Calculated properties

* tetragonal Zr4TaN4(001) surface (I4/m), 6.9 Å film: DFT-PBEsol γ_surf 1.79 J/m^2
* monoclinic Pt3Cu4 (C2/m): DFT-PBEsol cell volume per atom 13.0 Å^3/atom
* trigonal KNaPH(11-20) surface (P3m1), 14.9 Å film: DFT-HSE06 CBM depth below vacuum 1.64 eV
* trigonal RhPt2Ga2 (P-3m1): PET-OMat-S (machine-learned potential) elastic stiffness c44 47.99 GPa, isotropic Poisson ratio (VRH) 0.351, longitudinal wave velocity of the polycrystalline aggregate 4.227 km/s, shear sound speed (polycrystalline) 2.023 km/s, Debye temperature from elastic wave velocities 269.2 K
* monoclinic Tl2ReBr6 (C2/m), two-dimensional crystal, 2 layers: HSEsol (remark: not the ground state) CBM depth below vacuum 4.50 eV
* orthorhombic KTlCu2Cl4(010) surface (I222), 11.0 Å film: DFT-r2SCAN CBM depth below vacuum 2.87 eV
* FeGe2 (P42/mnm), neutral Ge vacancy, 24-atom cell, Ge-rich: AM05 (remark: doubtful: it includes the strain energy of another functional's geometry) defect formation enthalpy ΔHf 2.94 eV
* tetragonal Tl5Te2Br (I4/mcm): TM computed energy gap between occupied and unoccupied states 0.184 eV
* tetragonal TaMo4 (I4/mmm), neutral vacant Ta site, 25-atom cell: SOGGA DOS within ~0.4 eV of EF 0.666 states/eV per atom
* monoclinic W3Se5Te (Cm): GFN1-xTB (tight binding) (remark: doubtful: it relaxed to a cell whose proportions differ from the given one's by over 8%) CBM effective mass 0.53 m₀
* orthorhombic Sr2Cu (Pnma): rev-vdW-DF2 DOS within ~0.4 eV of EF 0.786 states/eV per atom
* K2Li2HfSe4 (C2/m): PET-MAD-S 1.6 (machine-learned potential) (remark: without LO-TO splitting) highest phonon wavenumber at q = 0 (without LO–TO splitting) 423 cm-1
* cubic MoCr(110) surface (Pm-3m), 8.4 Å film: DFT-HSE06 computed Eg 0.00 eV
* trigonal HfVS4 (P-3m1), neutral Hf-on-vanadium antisite defect, 36-atom cell: r2SCAN+D3(BJ) (remark: doubtful: the cells may differ in a second way, such as a distortion that only some of them made, so their differences needn't come from the stated change) DOS within ~0.4 eV of EF 0.322 states/eV per atom, net spin magnetization integrated over the cell 5.019 Bohr magnetons, maximum site-projected spin moment 1.400 Bohr magnetons
* monoclinic Al5As4Sb (C2/m): DFT-PBEsol DOS within ~0.4 eV of EF 0.345 states/eV per atom
* rhombohedral SrTi4O8 (R-3m), Y incorporated on the Sr sublattice, 1 in 4: OFR2 (remark: doubtful: it includes the strain energy of another functional's geometry) energy of substitution -0.01 eV